Calculated properties

formula; space group; functional; heat of formation [eV atom⁻¹]
In3GaN4; P3m1; PET-OMAD-S (machine-learned potential); -0.11
TiGeO4; Pmmm; MACE-MPA-0 (machine-learned potential); -2.47
Mg2ZrTiO6; I4/m; MACE-MPA-0 (machine-learned potential); -2.83
IrCo2Ni; Pmm2; DFT-PBE; 0.01